Simulation summary

We ran r²SCAN+rVV10 on AcCsS4Ti (P21/m, No. 11) and found that its electron effective mass me* along the b direction is 1.2 m₀, its effective electron mass at 2° to the c direction is 4.0 m₀ and its effective electron mass at 2° to the a* axis is 9.7 m₀.
We ran r2SCAN on FeGdNO (Pca21, No. 29) and found that its electron effective mass along [100] is 1.3 m₀, its electron effective mass me* along the c direction is 1.8 m₀ and its electron effective mass me* along the b direction is 25 m₀.
We ran r2SCAN on CeO8Sc2W (Cmmm, No. 65) and found that its electron effective mass me* along the c direction is 49 m₀ and its electron effective mass me* along the b direction is 49 m₀.
When ILuO3Ti (C2/m, No. 12) is calculated with r²SCAN+rVV10, the electron effective mass me* along the b direction is 3.1 m₀ and the electron effective mass along [100] is 12 m₀.
When La11O36V12 (P1, No. 1) is calculated with r²SCAN+U, the electron effective mass along [100] is 1.7 m₀.
When GaH2K (Cmcm, No. 63) is calculated with r2SCAN, the electron effective mass me* along the c direction is 0.059 m₀, the electron effective mass me* along the b direction is 0.58 m₀ and the electron effective mass along [100] is 1.0 m₀.
When Cs2PbZn2S4 (C2/m) is calculated with r²SCAN+rVV10, the effective electron mass at 9° to the a direction is 0.22 m₀, the electron effective mass in a direction tilted 9 degrees from the perpendicular to the ab plane is 1.5 m₀ and the electron effective mass me* along the b direction is 1.5 m₀.
We ran r2SCAN on GaInO5Sr2 (Cmc21, No. 36) and found that its electron effective mass along [100] is 0.29 m₀, its electron effective mass me* along the b direction is 0.36 m₀ and its electron effective mass me* along the c direction is 0.37 m₀.
When C2Cs2HgO6 (C2/m, No. 12) is calculated with r2SCAN, the electron effective mass me* along the b direction is 0.32 m₀, the electron effective mass in a direction tilted 3 degrees from the perpendicular to the ab plane is 2.4 m₀ and the effective electron mass at 3° to the a direction is 9.0 m₀.
We ran r²SCAN+rVV10 on C7H3AgN2O6 (P21/c, No. 14) and found that its electron effective mass along [100] is 1.5 m₀, its electron effective mass me* along the b direction is 4.8 m₀ and its conduction-band effective mass normal to the (001) plane is 5.5 m₀.
When CeTiO3Br (C2/m) is calculated with r²SCAN+U, the electron effective mass me* along the b direction is 5.3 m₀ and the electron effective mass along [100] is 12 m₀.
When Cl6Cs2InLi (R-3m, No. 166) is calculated with r²SCAN+rVV10, the me* in the ab plane is 0.67 m₀ and the electron effective mass me* along the c direction is 9.2 m₀.
When Sr2SeAt2 (P-3m1) is calculated with r²SCAN+rVV10, the me* in the ab plane is 0.47 m₀ and the electron effective mass me* along the c direction is 1.0 m₀.
We ran r²SCAN+rVV10 on TlZnRuCl6 (P312) and found that its me* in the ab plane is 7.5 m₀.
When NaZnHP2O7 (P-1) is calculated with r2SCAN, the effective electron mass at 24° to the [11−1] direction is 0.46 m₀, the effective electron mass at 25° to the [1−1−1] direction is 0.48 m₀ and the effective electron mass at 14° to the [1−11] direction is 0.54 m₀.
We ran r²SCAN+rVV10 on I4LiY (P2/m, No. 10) and found that its electron effective mass me* along the b direction is 0.37 m₀, its electron effective mass along [101] is 1.1 m₀ and its electron effective mass along [10−1] is 27 m₀.
We ran r²SCAN+rVV10 on CsHf2Br9 (P2/c) and found that its effective electron mass at 12° to the a* axis is 2.0 m₀, its effective electron mass at 12° to the c direction is 4.1 m₀ and its electron effective mass me* along the b direction is 7.5 m₀.
We ran r²SCAN+rVV10 on C6H3ClN2O5 (P21, No. 4) and found that its electron effective mass along [100] is 1.9 m₀, its electron effective mass me* along the b direction is 8.6 m₀ and its conduction-band effective mass normal to the (001) plane is 27 m₀.
We ran r2SCAN on α-CsSO2F (Pnma) and found that its electron effective mass along [100] is 2.5 m₀, its electron effective mass me* along the b direction is 7.8 m₀ and its electron effective mass me* along the c direction is 12 m₀.
When NaNd2RuO6 (P21/c) is calculated with r2SCAN, the electron effective mass me* along the b direction is 2.0 m₀, the effective electron mass at 16° to the a direction is 8.7 m₀ and the electron effective mass in a direction tilted 16 degrees from the perpendicular to the ab plane is 16 m₀.
We ran r2SCAN on K3O4Tc (Pmn21, No. 31) and found that its electron effective mass me* along the b direction is 5.4 m₀, its electron effective mass along [100] is 13 m₀ and its electron effective mass me* along the c direction is 20 m₀.
We ran r2SCAN on As4BeSi2Zn (I-4, No. 82) and found that its me* in the ab plane is 0.37 m₀ and its electron effective mass me* along the c direction is 0.31 m₀.
We ran r2SCAN on CaYAuSe3 (Cmcm) and found that its electron effective mass along [100] is 0.39 m₀, its electron effective mass me* along the b direction is 0.50 m₀ and its electron effective mass me* along the c direction is 0.60 m₀.
We ran r²SCAN+U on O24P6Sb3Ti (R3, No. 146) and found that its me* in the ab plane is 3.3 m₀ and its electron effective mass me* along the c direction is 6.8 m₀.